crystal; symmetry; system; method; remark; result
fluorite-type CoSi2; Fm-3m; (111) surface, 15.5 Å film; rVV10; -; density of states within about 0.2 eV of the Fermi level 0.482 states/eV per atom
TiNiSi2; -; (100) film, about 8 Å thick (on the ordered crystal's own axes), with Hf for the outermost Ti; rSCAN; -; density of states within about 0.2 eV of the Fermi level 0.363 states/eV per atom
ZrHfN2; No. 12; (010) facet, 6.4 Å film; PBEsol; -; density of states within about 0.2 eV of the Fermi level 0.435 states/eV per atom
fcc indium; -; -; BLYP; -; "density of states within about 0.2 eV of the Fermi level 0.527 states/eV per atom; mean Fermi velocity 11.89 10⁵ m/s"
Pd2CaAs2; -; film with its surfaces parallel to the (100) planes, about 9 Å thick (on the ordered crystal's own axes); r²SCAN; doubtful; density of states within about 0.2 eV of the Fermi level 0.393 states/eV per atom
Ag3Zn; -; (111) film, about 9 Å thick; WC; doubtful; density of states within about 0.2 eV of the Fermi level 0.338 states/eV per atom
CoAl6; C2/m; (001) surface, 12.7 Å film; PBE; -; density of states within about 0.2 eV of the Fermi level 0.444 states/eV per atom
FeCo2; P-3m1; -; optB88-vdW; -; "density of states within about 0.2 eV of the Fermi level 1.067 states/eV per atom; mean Fermi velocity 2.933 10⁵ m/s; spin polarisation near the Fermi level -63.17 %; largest spin moment on one atom 2.456 μB"